compound, system, theory, remark, harmonic normal-mode frequency [cm-1]
α-cristobalite SiO2(101) with 4.9 single silanols per nm², "band of the Si-O stretch of OH bonded to Si and Y (one mode per cell) at the reacting site before the step Y-O-H* + HfCl4 → Y-O-HfCl3* + HCl (earlier: YCp3 binds at O-H and loses Cp as CpH, then H2O replaces the grafted group's Cp with OH, releasing CpH (twice)), 1.6 nm² cell", PBEsol, "such values missed their lab check in r2SCAN+rVV10; one OH had gained or lost an atom beforehand, which the equation doesn't show", 855